We ran harmonic transition-state theory on rev-vdW-DF2 on Ir(C₂H₄)* → Ir* + C₂H₄* on Ir(111) with 3.9 preadsorbed I atoms per nm² (1.03 nm² cell) (remark: this method missed its lab check on clean surfaces' barriers; DFT didn't follow the whole path) and found that its log10 of the forward rate constant in s⁻¹ (200 °C) is -0.6, its log10 of the forward rate constant in s⁻¹ (300 °C) is 1.7, its log10 of the forward rate constant in s⁻¹ (400 °C) is 3.2 and its log10 of the backward rate constant in s⁻¹ (300 °C, per site at unit coverages) is 6.7.
When the Si_Al defect in aluminum nitride (AlN) (charge 0, spin 1/2, about Cs symmetry, nucleus: Al with 4 N at 1.88 to 1.90 Å, 3.15 Å from the atom with the most spin) is calculated with HSE06 (remark: this charge is never the stable one), the quadrupole coupling eQVzz/h of ²⁷Al is -2.06 MHz, the field-gradient asymmetry η is 0.67, the net spin on the atom (in its Voronoi cell) is 0.020 electrons, the net s spin on the atom (in its PAW sphere) is 0.007 electrons, the net p spin on the atom (in its PAW sphere) is 0.006 electrons and the net d spin on the atom (in its PAW sphere) is 0.001 electrons.
We ran rev-vdW-DF2 on the reaction Al(Me-amd)(CH3)* → Al(Me-amd)* + CH3* on Ru(10-11) (Me-amd: N,N'-dimethylacetamidinate) (remark: this method missed its lab check) and found that its activation barrier from the adsorbed reactant is 0.51 eV.
We ran CCSD(T)//PBE0-D3(BJ) on the gas-phase reaction Zn(acac)2(CO) → Zn(acac)2 + CO (acac: acetylacetonato) (remark: not checked against measurements; a ligand is only loosely held) and found that its bond dissociation enthalpy at 298 K is 7.7 kJ/mol.